First-principles data

Task: estimate the LDA result for Al2PSb (space group R3m) (at 8 GPa).
Answer: atomic volume 21.8 Å^3/atom